Calculated properties

PW6B95-D3(BJ)//ωB97X-D3(BJ) run on gas-phase abstraction pathway from Ta(CH₃)₃Cl₂ + Cl to Ta(CH₂)(CH₃)₂Cl₂ + HCl (remark: the same calculation in ωB97M-V missed its lab check on transition metals' reaction enthalpies) finished: H(products) − H(reactants) at 298 K = -27.5 kJ mol⁻¹
ωB97M-V//ωB97X-D3(BJ) run on Sb(N(CH₃)₂)3 + Si₂H₆ → SbH(N(CH₃)₂)2 + CH₃N(CH₃)SiH₂SiH₃ (gas phase) (remark: not checked against measurements) finished: H(products) − H(reactants) at 298 K = -26.5 kJ mol⁻¹, Δ_rG(100 °C, 1 bar) = -38.7 kJ mol⁻¹, Δ_rG(200 °C, 1 bar) = -41.7 kJ mol⁻¹, Δ_rG(300 °C, 1 bar) = -44.6 kJ mol⁻¹, Δ_rG(400 °C, 1 bar) = -47.5 kJ mol⁻¹